Relaxed structures from a DFT study of SF6 adsorbed on hydroxylated wurtzite ZnO(0001), with 5.6 bridging OH per nm²

They can include metastable forms and reference structures, such as a clean host or a free molecule. Learned potentials proposed many of the starting structures, and made any amorphous part.

A slab (F6H12O54SZn48), relaxed in r2SCAN+rVV10 with the first 54 atoms held:
121
Lattice="11.174 0 0 -5.587 9.677 0 0 0 33" pbc="T T F"
H 0.863 1.576 5
H 6.45 1.576 5
H 0.863 4.802 5
H 6.45 4.801 5
H 0.863 8.027 5
H 6.45 8.027 5
O 0.86 1.577 5.964
O 6.447 1.577 5.964
O 3.672 3.197 5.997
O 9.259 3.197 5.997
O 0.86 4.803 5.964
O 6.447 4.803 5.964
O -1.915 6.423 5.997
O 3.672 6.423 5.997
O 0.86 8.028 5.964
O 6.447 8.029 5.964
O -1.915 9.648 5.997
O 3.672 9.649 5.997
Zn 4.475 1.585 6.592
Zn 10.062 1.585 6.592
Zn 1.898 3.19 6.626
Zn 7.486 3.19 6.626
Zn -1.112 4.81 6.592
Zn 4.475 4.81 6.592
Zn -3.688 6.416 6.626
Zn 1.899 6.416 6.626
Zn -1.112 8.036 6.592
Zn 4.475 8.036 6.592
Zn -3.688 9.642 6.626
Zn 1.898 9.642 6.626
O 4.606 1.587 8.586
O 10.193 1.587 8.586
O 1.752 3.179 8.559
O 7.339 3.179 8.559
O -0.981 4.812 8.586
O 4.606 4.812 8.586
O 1.752 6.405 8.559
O 7.339 6.405 8.559
O -0.981 8.038 8.586
O 4.606 8.038 8.586
O -3.836 9.63 8.559
O 1.752 9.63 8.559
Zn 3.638 3.2 9.166
Zn 9.225 3.2 9.166
Zn -1.949 6.425 9.166
Zn 3.638 6.425 9.166
Zn -1.949 9.651 9.166
Zn 3.638 9.651 9.166
Zn 0.864 1.565 9.272
Zn 6.451 1.565 9.272
Zn 0.864 4.791 9.272
Zn 6.451 4.79 9.272
Zn 0.864 8.016 9.272
Zn 6.451 8.016 9.272
O 3.583 3.193 11.126
O 9.169 3.193 11.128
O -2.004 6.418 11.128
O 3.583 6.419 11.126
O -2.006 9.645 11.126
O 3.581 9.644 11.127
O 0.887 1.575 11.23
O 6.476 1.575 11.23
O 0.887 4.801 11.23
O 6.476 4.801 11.231
O 0.888 8.027 11.23
O 6.475 8.027 11.23
Zn 4.558 1.58 11.674
Zn 10.144 1.58 11.675
Zn -1.03 4.806 11.679
Zn 4.558 4.806 11.673
Zn -1.029 8.033 11.675
Zn 4.558 8.032 11.675
Zn 1.782 3.189 11.956
Zn 7.368 3.188 11.96
Zn 1.782 6.414 11.956
Zn 7.368 6.415 11.958
Zn -3.806 9.64 11.959
Zn 1.781 9.64 11.96
O 4.536 1.578 13.599
O 10.12 1.576 13.601
O -1.053 4.803 13.607
O 4.534 4.805 13.598
O -1.051 8.034 13.601
O 4.536 8.03 13.601
O 1.8 3.192 13.962
O 7.385 3.19 13.97
O 1.801 6.415 13.961
O 7.386 6.418 13.966
O -3.789 9.644 13.968
O 1.798 9.641 13.969
Zn 3.716 3.191 14.304
Zn 9.303 3.188 14.308
Zn -1.868 6.422 14.3
Zn 3.716 6.418 14.306
Zn -1.872 9.645 14.308
Zn 3.715 9.641 14.309
Zn 0.676 1.58 14.565
Zn 6.262 1.577 14.57
Zn 0.68 4.804 14.565
Zn 6.26 4.805 14.557
Zn 0.678 8.028 14.568
Zn 6.262 8.03 14.568
O -0.301 3.183 15.693
O 5.272 3.189 15.696
O -0.297 6.424 15.694
O 5.272 6.417 15.697
O -0.313 9.647 15.7
O 5.275 9.64 15.699
H -0.412 3.163 16.647
H 5.124 3.183 16.645
H -0.417 6.429 16.647
H 5.13 6.411 16.648
H 5.142 9.633 16.651
H -0.445 9.651 16.651
F 8.079 5.151 16.772
F 8.08 3.123 17.686
F 6.497 4.592 18.242
S 8.072 4.593 18.241
F -1.523 4.6 18.255
F -3.106 6.067 18.799
F 8.069 4.037 19.716

A slab (F6H12O54SZn48), relaxed in r2SCAN+rVV10 with the first 54 atoms held:
121
Lattice="11.174 0 0 -5.587 9.677 0 0 0 33" pbc="T T F"
H 0.863 1.576 5
H 6.45 1.576 5
H 0.863 4.802 5
H 6.45 4.801 5
H 0.863 8.027 5
H 6.45 8.027 5
O 0.86 1.577 5.964
O 6.447 1.577 5.964
O 3.672 3.197 5.997
O 9.259 3.197 5.997
O 0.86 4.803 5.964
O 6.447 4.803 5.964
O -1.915 6.423 5.997
O 3.672 6.423 5.997
O 0.86 8.028 5.964
O 6.447 8.029 5.964
O -1.915 9.648 5.997
O 3.672 9.649 5.997
Zn 4.475 1.585 6.592
Zn 10.062 1.585 6.592
Zn 1.898 3.19 6.626
Zn 7.486 3.19 6.626
Zn -1.112 4.81 6.592
Zn 4.475 4.81 6.592
Zn -3.688 6.416 6.626
Zn 1.899 6.416 6.626
Zn -1.112 8.036 6.592
Zn 4.475 8.036 6.592
Zn -3.688 9.642 6.626
Zn 1.898 9.642 6.626
O 4.606 1.587 8.586
O 10.193 1.587 8.586
O 1.752 3.179 8.559
O 7.339 3.179 8.559
O -0.981 4.812 8.586
O 4.606 4.812 8.586
O 1.752 6.405 8.559
O 7.339 6.405 8.559
O -0.981 8.038 8.586
O 4.606 8.038 8.586
O -3.836 9.63 8.559
O 1.752 9.63 8.559
Zn 3.638 3.2 9.166
Zn 9.225 3.2 9.166
Zn -1.949 6.425 9.166
Zn 3.638 6.425 9.166
Zn -1.949 9.651 9.166
Zn 3.638 9.651 9.166
Zn 0.864 1.565 9.272
Zn 6.451 1.565 9.272
Zn 0.864 4.791 9.272
Zn 6.451 4.79 9.272
Zn 0.864 8.016 9.272
Zn 6.451 8.016 9.272
O 3.581 3.192 11.128
O 9.168 3.193 11.126
O -2.008 6.418 11.127
O 3.579 6.418 11.127
O -2.007 9.644 11.128
O 3.58 9.643 11.126
O 0.887 1.574 11.231
O 6.471 1.574 11.23
O 0.886 4.801 11.23
O 6.473 4.8 11.23
O 0.886 8.025 11.23
O 6.473 8.024 11.23
Zn 4.555 1.579 11.68
Zn 10.142 1.58 11.673
Zn -1.031 4.806 11.675
Zn 4.556 4.806 11.675
Zn -1.032 8.03 11.675
Zn 4.556 8.03 11.675
Zn 1.778 3.188 11.958
Zn 7.367 3.187 11.957
Zn 1.779 6.413 11.959
Zn 7.366 6.412 11.96
Zn -3.808 9.637 11.959
Zn 1.779 9.639 11.957
O 4.53 1.577 13.608
O 10.115 1.577 13.599
O -1.054 4.804 13.601
O 4.533 4.808 13.601
O -1.056 8.026 13.602
O 4.533 8.028 13.6
O 1.795 3.19 13.966
O 7.384 3.186 13.963
O 1.794 6.416 13.968
O 7.381 6.412 13.97
O -3.794 9.638 13.968
O 1.796 9.641 13.964
Zn 3.715 3.196 14.301
Zn 9.299 3.192 14.306
Zn -1.875 6.414 14.31
Zn 3.711 6.418 14.309
Zn -1.875 9.637 14.306
Zn 3.712 9.64 14.306
Zn 0.668 1.576 14.555
Zn 6.262 1.576 14.567
Zn 0.672 4.802 14.569
Zn 6.261 4.8 14.569
Zn 0.673 8.029 14.567
Zn 6.258 8.026 14.57
O -0.318 3.193 15.697
O 5.285 3.198 15.695
O -0.315 6.413 15.7
O 5.269 6.42 15.7
O -0.307 9.635 15.697
O 5.269 9.641 15.698
H -0.466 3.192 16.646
H 5.168 3.21 16.648
H 5.12 9.639 16.647
F 2.496 1.75 16.668
H -0.447 6.411 16.651
H 5.135 6.429 16.651
H -0.419 9.622 16.65
F -3.133 9.614 17.957
F 0.888 1.504 18.196
S 2.462 1.488 18.218
F 4.041 1.474 18.252
F 2.474 3.041 18.479
F 2.434 1.229 19.772

A slab (F6H12O54SZn48), relaxed in r2SCAN+rVV10 with the first 54 atoms held:
121
Lattice="11.174 0 0 -5.587 9.677 0 0 0 33" pbc="T T F"
H 0.863 1.576 5
H 6.45 1.576 5
H 0.863 4.802 5
H 6.45 4.801 5
H 0.863 8.027 5
H 6.45 8.027 5
O 0.86 1.577 5.964
O 6.447 1.577 5.964
O 3.672 3.197 5.997
O 9.259 3.197 5.997
O 0.86 4.803 5.964
O 6.447 4.803 5.964
O -1.915 6.423 5.997
O 3.672 6.423 5.997
O 0.86 8.028 5.964
O 6.447 8.029 5.964
O -1.915 9.648 5.997
O 3.672 9.649 5.997
Zn 4.475 1.585 6.592
Zn 10.062 1.585 6.592
Zn 1.898 3.19 6.626
Zn 7.486 3.19 6.626
Zn -1.112 4.81 6.592
Zn 4.475 4.81 6.592
Zn -3.688 6.416 6.626
Zn 1.899 6.416 6.626
Zn -1.112 8.036 6.592
Zn 4.475 8.036 6.592
Zn -3.688 9.642 6.626
Zn 1.898 9.642 6.626
O 4.606 1.587 8.586
O 10.193 1.587 8.586
O 1.752 3.179 8.559
O 7.339 3.179 8.559
O -0.981 4.812 8.586
O 4.606 4.812 8.586
O 1.752 6.405 8.559
O 7.339 6.405 8.559
O -0.981 8.038 8.586
O 4.606 8.038 8.586
O -3.836 9.63 8.559
O 1.752 9.63 8.559
Zn 3.638 3.2 9.166
Zn 9.225 3.2 9.166
Zn -1.949 6.425 9.166
Zn 3.638 6.425 9.166
Zn -1.949 9.651 9.166
Zn 3.638 9.651 9.166
Zn 0.864 1.565 9.272
Zn 6.451 1.565 9.272
Zn 0.864 4.791 9.272
Zn 6.451 4.79 9.272
Zn 0.864 8.016 9.272
Zn 6.451 8.016 9.272
O 3.581 3.191 11.128
O 9.168 3.192 11.126
O -2.007 6.417 11.127
O 3.58 6.417 11.126
O -2.006 9.643 11.128
O 3.581 9.643 11.126
O 0.888 1.574 11.231
O 6.472 1.574 11.23
O 0.887 4.801 11.23
O 6.474 4.8 11.23
O 0.886 8.025 11.23
O 6.475 8.025 11.23
Zn 4.556 1.578 11.679
Zn 10.143 1.579 11.672
Zn -1.031 4.805 11.675
Zn 4.556 4.806 11.675
Zn -1.032 8.029 11.675
Zn 4.557 8.03 11.674
Zn 1.779 3.188 11.958
Zn 7.367 3.187 11.956
Zn 1.779 6.413 11.959
Zn 7.366 6.413 11.96
Zn -3.808 9.638 11.96
Zn 1.78 9.639 11.955
O 4.531 1.574 13.607
O 10.118 1.576 13.598
O -1.054 4.801 13.601
O 4.534 4.804 13.601
O -1.057 8.024 13.601
O 4.534 8.025 13.598
O 1.796 3.191 13.967
O 7.384 3.187 13.962
O 1.795 6.416 13.968
O 7.382 6.413 13.969
O -3.792 9.64 13.97
O 1.798 9.641 13.961
Zn 3.716 3.192 14.301
Zn 9.3 3.189 14.306
Zn -1.875 6.412 14.309
Zn 3.712 6.416 14.308
Zn -1.874 9.636 14.307
Zn 3.713 9.638 14.303
Zn 0.67 1.576 14.556
Zn 6.264 1.575 14.565
Zn 0.672 4.802 14.568
Zn 6.262 4.8 14.569
Zn 0.674 8.029 14.565
Zn 6.259 8.026 14.57
O -0.319 3.187 15.697
O 5.286 3.193 15.695
O -0.315 6.41 15.699
O 5.271 6.416 15.7
O -0.303 9.631 15.692
O 5.267 9.634 15.695
H -0.462 3.178 16.647
H 5.164 3.195 16.648
H -0.414 9.609 16.646
H 5.117 9.624 16.643
H -0.447 6.402 16.651
H 5.138 6.419 16.651
F 2.472 1.921 16.783
F -3.118 9.548 17.648
F 0.887 1.329 18.236
S 2.462 1.327 18.238
F 4.041 1.332 18.255
F 2.459 2.787 18.831
F 2.456 0.736 19.699

A slab (F6H12O54SZn48), relaxed in r2SCAN+rVV10 with the first 54 atoms held:
121
Lattice="11.174 0 0 -5.587 9.677 0 0 0 33" pbc="T T F"
H 0.863 1.576 5
H 6.45 1.576 5
H 0.863 4.802 5
H 6.45 4.801 5
H 0.863 8.027 5
H 6.45 8.027 5
O 0.86 1.577 5.964
O 6.447 1.577 5.964
O 3.672 3.197 5.997
O 9.259 3.197 5.997
O 0.86 4.803 5.964
O 6.447 4.803 5.964
O -1.915 6.423 5.997
O 3.672 6.423 5.997
O 0.86 8.028 5.964
O 6.447 8.029 5.964
O -1.915 9.648 5.997
O 3.672 9.649 5.997
Zn 4.475 1.585 6.592
Zn 10.062 1.585 6.592
Zn 1.898 3.19 6.626
Zn 7.486 3.19 6.626
Zn -1.112 4.81 6.592
Zn 4.475 4.81 6.592
Zn -3.688 6.416 6.626
Zn 1.899 6.416 6.626
Zn -1.112 8.036 6.592
Zn 4.475 8.036 6.592
Zn -3.688 9.642 6.626
Zn 1.898 9.642 6.626
O 4.606 1.587 8.586
O 10.193 1.587 8.586
O 1.752 3.179 8.559
O 7.339 3.179 8.559
O -0.981 4.812 8.586
O 4.606 4.812 8.586
O 1.752 6.405 8.559
O 7.339 6.405 8.559
O -0.981 8.038 8.586
O 4.606 8.038 8.586
O -3.836 9.63 8.559
O 1.752 9.63 8.559
Zn 3.638 3.2 9.166
Zn 9.225 3.2 9.166
Zn -1.949 6.425 9.166
Zn 3.638 6.425 9.166
Zn -1.949 9.651 9.166
Zn 3.638 9.651 9.166
Zn 0.864 1.565 9.272
Zn 6.451 1.565 9.272
Zn 0.864 4.791 9.272
Zn 6.451 4.79 9.272
Zn 0.864 8.016 9.272
Zn 6.451 8.016 9.272
O 3.58 3.195 11.126
O 9.167 3.195 11.127
O -2.006 6.42 11.126
O 3.582 6.42 11.128
O -2.005 9.646 11.125
O 3.581 9.646 11.128
O 0.886 1.576 11.23
O 6.475 1.576 11.23
O 0.887 4.801 11.23
O 6.474 4.801 11.23
O 0.888 8.027 11.231
O 6.472 8.026 11.23
Zn 4.557 1.583 11.673
Zn 10.143 1.583 11.675
Zn -1.031 4.807 11.676
Zn 4.557 4.807 11.675
Zn -1.03 8.033 11.673
Zn 4.556 8.034 11.679
Zn 1.78 3.188 11.958
Zn 7.367 3.189 11.96
Zn 1.78 6.413 11.959
Zn 7.367 6.414 11.956
Zn -3.807 9.639 11.955
Zn 1.78 9.64 11.96
O 4.534 1.586 13.598
O 10.118 1.586 13.601
O -1.054 4.809 13.601
O 4.534 4.806 13.602
O -1.055 8.035 13.598
O 4.531 8.036 13.607
O 1.795 3.189 13.968
O 7.382 3.192 13.969
O 1.796 6.414 13.967
O 7.384 6.417 13.963
O -3.788 9.64 13.96
O 1.795 9.642 13.971
Zn 3.712 3.195 14.308
Zn 9.3 3.198 14.31
Zn -1.874 6.422 14.307
Zn 3.716 6.419 14.302
Zn -1.873 9.649 14.303
Zn 3.713 9.651 14.307
Zn 0.675 1.577 14.564
Zn 6.259 1.58 14.57
Zn 0.673 4.804 14.568
Zn 6.262 4.806 14.569
Zn 0.671 8.029 14.558
Zn 6.265 8.031 14.565
O -0.315 3.203 15.699
O 5.272 3.196 15.7
O -0.318 6.426 15.698
O 5.285 6.42 15.696
O -0.32 9.656 15.695
O 5.285 9.659 15.692
H 10.762 0.009 16.645
H -0.459 6.441 16.648
H 5.162 6.425 16.649
H -0.472 9.672 16.643
H -0.447 3.216 16.651
H 5.139 3.2 16.651
F 2.475 7.71 16.803
F 8.045 0.1 17.628
F 0.882 8.322 18.241
S 2.457 8.333 18.247
F 4.036 8.337 18.267
F 2.461 6.885 18.869
F 2.443 8.953 19.695
